Computed values

HSE gives the (010) surface of GeSiN2O in Cc (5.6 Å film) a mean distance to the nearest neighbour of 1.662 Å, a distance between the film's outermost nuclei of 4.356 Å and a shortest distance between two atoms of 1.607 Å.
r²SCAN predicts that the (10-10) surface of layered LiMoO2 in R-3m (5.6 Å film) has a mean distance to the nearest neighbour of 1.922 Å, a distance between the film's outermost nuclei of 5.044 Å and a shortest distance between two atoms of 1.785 Å.
r²SCAN predicts that the (010) orthorhombic Ru$_2$V$_3$W surface in Cmmm, orthorhombic (6.4 Å slab) has a mean distance to the nearest neighbour of 2.543 Å, a distance between the film's outermost nuclei of 4.179 Å and a shortest distance between two atoms of 2.518 Å.
GGA-PBEsol predicts that the (110) surface of FeCo4Al3 in P4/mmm (4.0 Å film) has a mean distance to the nearest neighbour of 2.406 Å, a distance between the film's outermost nuclei of 2.441 Å and a shortest distance between two atoms of 2.315 Å.
r²SCAN predicts that the (110) surface of TaVRuAl in F-43m (4.4 Å film) has a mean distance to the nearest neighbour of 2.535 Å, a distance between the film's outermost nuclei of 2.402 Å and a shortest distance between two atoms of 2.444 Å.
r²SCAN predicts that the (110) surface of Sc2In3 in P4/m (10.0 Å film) has a mean distance to the nearest neighbour of 3.004 Å, a distance between the film's outermost nuclei of 9.035 Å and a shortest distance between two atoms of 2.968 Å.
r2SCAN+D3(BJ) predicts that a two-dimensional structure of monoclinic Mo$_2$S$_5$Se$_5$W$_3$ in Cm, monoclinic (1-layer-thick film) has a mean distance to the nearest neighbour of 2.440 Å, a height between the outermost atoms of 3.438 Å, a lattice constant a of 3.237 Å and a lattice constant b of 27.98 Å.
GGA-PBEsol predicts that a (110) film of YPd2Sn (about 7 Å thick, with Ni for the outermost Pd) has a mean distance to the nearest neighbour of 2.726 Å, a height between the outermost atoms of 4.836 Å and a distance from a replaced site to the nearest atom of the rest of the film of 2.593 Å.
HSE gives the (100) surface of Sc2S2Se in Immm (14.9 Å film) a mean distance to the nearest neighbour of 2.502 Å, a distance between the film's outermost nuclei of 13.43 Å and a shortest distance between two atoms of 2.362 Å.
r²SCAN gives the (110) cubic AlCoRhZn surface in F$\bar{4}$3m, cubic (8.2 Å slab) a mean distance to the nearest neighbour of 2.508 Å, a distance between the film's outermost nuclei of 6.646 Å and a shortest distance between two atoms of 2.491 Å.
r²SCAN predicts that the (010) monoclinic GeNi$_2$V surface in P2$_1$/m, monoclinic (5.7 Å slab) has a mean distance to the nearest neighbour of 2.384 Å, a distance between the film's outermost nuclei of 4.212 Å and a shortest distance between two atoms of 2.306 Å.
HSE06+D3 predicts that a two-dimensional structure of monoclinic BBiCaS$_4$ in C2/m, monoclinic (1-layer-thick film) has a mean distance to the nearest neighbour of 2.136 Å, a height between the outermost atoms of 6.168 Å, a lattice constant a of 6.157 Å and a lattice constant b of 12.85 Å.
r²SCAN predicts that the (100) monoclinic Fe$_2$Ir$_5$Ni$_2$ surface in C2/m, monoclinic (10.5 Å slab) (remark: not the ground state) has a mean distance to the nearest neighbour of 2.562 Å, a distance between the film's outermost nuclei of 9.690 Å and a shortest distance between two atoms of 2.524 Å.
r²SCAN predicts that the (001) monoclinic As$_2$Cd surface in P2$_1$/c, monoclinic (8.2 Å slab) has a mean distance to the nearest neighbour of 2.464 Å, a distance between the film's outermost nuclei of 6.810 Å and a shortest distance between two atoms of 2.392 Å.
r²SCAN predicts that the (110) tetragonal AgPd$_2$V surface in P4/mmm, tetragonal (7.8 Å slab) has a mean distance to the nearest neighbour of 2.572 Å, a distance between the film's outermost nuclei of 6.275 Å and a shortest distance between two atoms of 2.438 Å.
r²SCAN predicts that the (001) surface of PdAg2 in Pnma (18.1 Å film) has a mean distance to the nearest neighbour of 2.764 Å, a distance between the film's outermost nuclei of 16.32 Å and a shortest distance between two atoms of 2.699 Å.